Sn substituting for Ta in amorphous TaB₂, site-averaged / r²SCAN (remark: not checked against measurements; a learned potential made the glass; only 2 sites gave a value; sites were chosen for an easy hop of the host's atom) / impurity–vacancy binding energy with a neighboring V_Ta (positive values mean attraction) 0.72 eV
RuCp2 adsorbed on α-quartz SiO2(10-10) with 7.6 vicinal silanols per nm², undissociated, 0.76 molecules/nm² / r²SCAN+rVV10 / total Bader charge summed over the adsorbate atoms, net of nuclear charge 0.07 e / ΔE_vac on adsorption -0.59 eV